Simulation summary

## α-titanium in P6₃/mmc, In-vacancy complex (V_Ti–In_Ti), in the lowest form on its migration path
RPBE results
local magnetic moment on the solute atom: 0.0 Bohr magnetons
ΔM_tot (defective minus pristine cell): 0.0 Bohr magnetons

## Au in Fm-3m, Mo on Au's site
GGA-PBEsol results
local magnetic moment on the solute atom: 1.6 Bohr magnetons
ΔM_tot (defective minus pristine cell): 2.5 Bohr magnetons

## bcc iron, substitutional Co dopant
GGA-PBEsol results
local magnetic moment on the solute atom: 1.7 Bohr magnetons
ΔM_tot (defective minus pristine cell): 0.8 Bohr magnetons

## Ag (silver), substitutional Fe dopant
r²SCAN results
remark: a doubtful electronic state
local magnetic moment on the solute atom: 3.1 Bohr magnetons
ΔM_tot (defective minus pristine cell): 3.1 Bohr magnetons